DFT results

Compound & System & Theory & Remark & Thermochemical onset at 0 K [eV] \\
\hline
the gas-phase dissociative ionization e⁻ + ZnCl(hmds) → Zn(hmds) + Cl⁺ + 2 e⁻ & hmds: bis(trimethylsilyl)amido & ωB97M-V//ωB97X-D3(BJ) & not checked against measurements & 17.63 \\
the gas-phase dissociative electron attachment e⁻ + PH2(NCO) → PH(NCO)⁻ + H & - & CCSD(T)//ωB97X-D3(BJ) & not checked against measurements & 1.64 \\
SbO(OH)⁻ + O dissociation channel of electron attachment to an isolated SbO$_2$(OH) molecule & - & ωB97M-V//ωB97X-D3(BJ) & not checked against measurements & 0.72 \\
gas-phase dissociative electron attachment e⁻ + HfEtCl → HfEt + Cl⁻ & - & CCSD(T)//ωB97X-D3(BJ) & not checked against measurements; the spin-orbit correction may lower a closed shell slightly too much & 1.78 \\
dissociative electron ionisation of an isolated WI$_5$ molecule giving neutral WI$_4$, I⁺ and 2 outgoing electrons & - & ωB97M-V//ωB97X-D3(BJ) & not checked against measurements; includes a large, rough spin-orbit shift & 11.26 \\
the gas-phase dissociative electron attachment e⁻ + SiMe2(OtBu) → SiMe2⁻ + OtBu & - & r2SCAN-D4//ωB97X-D3(BJ) & not checked against measurements & 3.26 \\
the gas-phase dissociative ionization e⁻ + SbF2Br → SbFBr + F⁺ + 2 e⁻ & - & r2SCAN-D4//ωB97X-D3(BJ) & not checked against measurements & 22.28 \\
gas-phase dissociative ionization e⁻ + Zn(CH2tBu)Cl → ZnCl + CH2tBu⁺ (rearranged) + 2 e⁻ & - & r2SCAN-D4//ωB97X-D3(BJ) & not checked against measurements & 9.38 \\